Computed values

2-atom Ru nanocluster on the Si(100)-(2×1) surface whose dimer atoms are each terminated by one F, best structure found, including reacted configurations
functional: rev-vdW-DF2
remark: the same calculation in r2SCAN+rVV10 missed its lab check; an atom lies within the surface; it reacts with the surface, and a lower structure may well be missing
island binding energy per atom with respect to well-separated adatoms (> 0 if bound): 0.36 eV
formation energy per atom with respect to bulk metal: 1.43 eV
binding energy per atom relative to free atoms (positive = bound): 5.73 eV

Ag cluster with 3 atoms on W(110), lowest-energy structure found, unreacted with the surface
functional: RPBE
remark: the same calculation in r2SCAN+rVV10 missed its lab check
island binding energy per atom with respect to well-separated adatoms (> 0 if bound): 0.01 eV
dissociation energy for loss of one atom as an isolated adatom: -0.01 eV
formation energy per atom with respect to bulk metal: -0.30 eV
binding energy per atom relative to free atoms (positive = bound): 2.32 eV

cluster of 4 Mo atoms on α-cristobalite SiO2(101) with 4.9 surface Cl per nm², lowest-energy structure found, unreacted with the surface
functional: PBEsol
remark: the same calculation in r2SCAN+rVV10 missed its lab check; a much lower form may have been missed; rests on an intact structure that is metastable against reacting with the surface; a cluster changed between flat and heaped in this method; the flat form may be barely stable, or a saddle
island binding energy per atom with respect to well-separated adatoms (> 0 if bound): 3.48 eV
dissociation energy for loss of one atom as an isolated adatom: 6.02 eV
formation energy per atom with respect to bulk metal: 3.54 eV
binding energy per atom relative to free atoms (positive = bound): 3.58 eV
energy to split into supported clusters of 2 and 2 atoms: 4.64 eV

Pd cluster with 5 atoms on Mo(110), lowest-energy structure found, unreacted with the surface
functional: RPBE
remark: the same calculation in r2SCAN+rVV10 missed its lab check
island binding energy per atom with respect to well-separated adatoms (> 0 if bound): 0.06 eV
dissociation energy for loss of one atom as an isolated adatom: 0.12 eV
binding energy per atom relative to free atoms (positive = bound): 3.83 eV
energy to split into supported clusters of 3 and 2 atoms: 0.18 eV